First-principles data

Calculations on Pt₃Zn (Cmmm) with r²SCAN-L yield a near-Fermi-level density of states (DOS, window half-width ≈ 0.2 eV) of 0.743 states/eV per atom and an average electron speed at the Fermi level of 4.892 10⁵ m/s.
With LAK, we obtain for Ti₆Ga₂C (P4/mmm) (uniaxial strain ∥ [001]: -2%) a near-Fermi-level density of states (DOS, window half-width ≈ 0.2 eV) of 0.944 states/eV per atom.
Calculations on Y₂Rh₂Cu (Immm) with PBEsol+SOC yield a near-Fermi-level density of states (DOS, window half-width ≈ 0.2 eV) of 0.558 states/eV per atom.
Calculations on ScPt₃Al₂ (P4/mmm) with rSCAN yield a near-Fermi-level density of states (DOS, window half-width ≈ 0.2 eV) of 0.391 states/eV per atom.
With LAK, we obtain for L10 TaIr (uniaxial strain ∥ [100]: +1.5%) a near-Fermi-level density of states (DOS, window half-width ≈ 0.2 eV) of 0.719 states/eV per atom, an average electron speed at the Fermi level of 6.238 10⁵ m/s, a strain energy of 3.858 meV atom⁻¹ and an axial stress under uniaxial loading (tensile positive) of 4.699 GPa.
With PBEsol+SOC, we obtain for BaAuZn₂ (R3m) (at the lattice parameters of BaCuZn₂) a near-Fermi-level density of states (DOS, window half-width ≈ 0.2 eV) of 0.552 states/eV per atom and an average electron speed at the Fermi level of 5.428 10⁵ m/s.
With AM05, we obtain for Pt₂Si (I4/mmm) (uniaxial strain ∥ [001]: +1%) a near-Fermi-level density of states (DOS, window half-width ≈ 0.2 eV) of 0.243 states/eV per atom, an average electron speed at the Fermi level of 10.80 10⁵ m/s, a strain energy of 0.903 meV atom⁻¹ and an axial stress under uniaxial loading (tensile positive) of 1.933 GPa.
Calculations on L12 TiPt3 (Pm-3m) (+1% uniaxial strain along [111]) with optB86b-vdW yield a near-Fermi-level density of states (DOS, window half-width ≈ 0.2 eV) of 0.461 states/eV per atom, an average electron speed at the Fermi level of 2.436 10⁵ m/s, a strain energy of 1.655 meV atom⁻¹ and an axial stress under uniaxial loading (tensile positive) of 3.595 GPa.
With MS-PBEl, we obtain for Ga (Cmcm) a near-Fermi-level density of states (DOS, window half-width ≈ 0.2 eV) of 0.353 states/eV per atom and an average electron speed at the Fermi level of 14.10 10⁵ m/s.
With revTPSS, we obtain for Nb2VRh (P4/mmm) (+3% biaxial strain in the (001) plane) a near-Fermi-level density of states (DOS, window half-width ≈ 0.2 eV) of 0.933 states/eV per atom, an average electron speed at the Fermi level of 2.993 10⁵ m/s, a strain energy of 26.40 meV atom⁻¹ and an avg. in-plane stress (+ = tension) of 8.899 GPa.
Calculations on In₃N₂P (I4̄m2) with vdW-DF-cx yield a near-Fermi-level density of states (DOS, window half-width ≈ 0.2 eV) of 0.142 states/eV per atom.
Calculations on RhZn2Ga (P4/mmm) with SCAN yield a near-Fermi-level density of states (DOS, window half-width ≈ 0.2 eV) of 0.370 states/eV per atom and an average electron speed at the Fermi level of 8.217 10⁵ m/s.